{"compound": "Mg₃Au₂Ag", "space_group": "P4/mmm", "method": "BEEF-vdW", "mean density of states in a window of roughly ±0.2 eV centred on EF [states/eV per atom]": 0.305}
{"compound": "Co₃Si", "space_group": "P6₃/mmc", "method": "GFN1-xTB (tight binding)", "remark": "without LO-TO splitting", "ω_max(Γ) [1/cm]": 403}
{"compound": "TaGeSi", "space_group": "C2/c", "method": "mBEEF", "mean density of states in a window of roughly ±0.2 eV centred on EF [states/eV per atom]": 0.289}
{"compound": "Ni₂In", "space_group": "Fd-3m", "method": "DFT-LDA", "formation energy from the elements [eV/atom]": -0.07}
{"compound": "Cd4SSe2Te", "space_group": "R3m", "system": "+2% biaxial strain in the (10-10) plane", "method": "DFT (r2SCAN)", "lowest optical phonon frequency at Γ (imaginary shown as negative) [1/cm]": 24.81}
{"compound": "Ba8Si3GeO16", "space_group": "Pm", "method": "hybrid DFT (HSE06)", "calculated Eg [eV]": 6.21}
{"compound": "CsSrIrH₆", "space_group": "F-43m", "method": "DFT (r2SCAN)", "lowest optical phonon frequency at Γ (imaginary shown as negative) [1/cm]": 67.12, "one-third of the trace of the high-frequency dielectric tensor": 3.363, "polarization-averaged long-wavelength refractive index": 1.834, "optical birefringence (extraordinary minus ordinary)": 0.000}
{"compound": "orthorhombic copper germanium selenide", "system": "biaxially strained by +1% in the (010) plane", "experiment": "unstrained Cu2GeSe3 (Imm2): band gap 0.78 eV (direct)", "method": "HSE12s", "remark": "doubtful", "calculated Eg [eV]": 0.29}
{"compound": "Li₂TlAlSe₄", "space_group": "I-4", "system": "biaxially strained by -2% in the (001) plane", "method": "hybrid DFT (HSE06)", "calculated Eg [eV]": 2.34}
{"compound": "Ca₂Ag₃Au", "space_group": "R-3m", "system": "at the lattice parameters of Ca₂Pd₃Au", "method": "DFT (PBEsol)", "mean density of states in a window of roughly ±0.2 eV centred on EF [states/eV per atom]": 0.587}
{"compound": "CdTl₄P₄S", "space_group": "R3m", "system": "P = 0.5 GPa", "method": "DFT (PBEsol)", "remark": "without LO-TO splitting", "ω_max(Γ) [1/cm]": 309}
{"compound": "Sr₃InO", "space_group": "Pm-3m", "system": "biaxially strained by -1% in the (001) plane", "method": "hybrid DFT (HSE06)", "mean density of states in a window of roughly ±0.2 eV centred on EF [states/eV per atom]": 0.669, "strain energy Es [meV/atom]": 0.712, "average in-plane stress (σxx + σyy)/2 (tensile > 0) [GPa]": -0.374}
{"compound": "GaAlB2N4", "space_group": "Amm2", "system": "-0.8% biaxial strain in the (001) plane", "method": "mBJ", "calculated direct band gap [eV]": 4.505}
{"compound": "Cd₂Pb₂SeTe₃", "space_group": "R3m", "method": "PET-OMAD-S (machine-learned potential)", "volume per atom [Å³/atom]": 37.9}
{"compound": "CsRb2KAu2Bi2", "space_group": "Pm", "method": "hybrid DFT (HSE06)", "remark": "doubtful: it includes the strain energy of another functional's geometry", "mixing energy relative to CsK₃Au₂Bi₂ and CsRb₃Au₂Bi₂ in the Pm structure [meV/atom]": -0.481}
{"compound": "InAl3AsSb3", "space_group": "Cm", "system": "at 1 GPa", "method": "DFT (PBEsol)", "volume per atom [Å³/atom]": 28.3}
{"compound": "Ta₂GaC", "space_group": "R-3m", "method": "DFT (PBEsol)", "remark": "without LO-TO splitting", "ω_max(Γ) [1/cm]": 700}
{"compound": "RbClF", "space_group": "I4/mmm", "system": "on the lattice of CsClF", "method": "DD-r2SCANH", "calculated direct band gap [eV]": 7.242}
{"compound": "Cu₈Co", "space_group": "I4/mmm", "method": "PET-OMat-S (machine-learned potential)", "elastic stiffness constant C44 [GPa]": 82.34, "ν_VRH": 0.339, "polycrystalline longitudinal elastic wave velocity vl [km/s]": 4.927, "polycrystalline transverse sound velocity [km/s]": 2.430, "Debye temperature derived from elastic moduli [K]": 357.9}
{"compound": "InAl2NP2", "space_group": "P3m1", "method": "PET-OMat-S (machine-learned potential)", "lowest optical phonon frequency at Γ (imaginary shown as negative) [1/cm]": 72.10}
{"compound": "InGa₅Sb₆", "space_group": "P-4m2", "method": "mTASK", "average electron effective mass [m_e]": 0.03}
{"compound": "NbSi", "space_group": "Fm-3m", "method": "OFR2", "mean density of states in a window of roughly ±0.2 eV centred on EF [states/eV per atom]": 0.688, "mean Fermi speed [10⁵ m/s]": 5.394}
{"compound": "SrPtGaSn₂", "space_group": "Fmm2", "method": "hybrid DFT (HSE06)", "calculated Eg [eV]": 0.00}
{"compound": "TiNbZn2", "space_group": "P4/mmm", "method": "DFT (PBEsol)", "formation energy from the elements [eV/atom]": -0.17}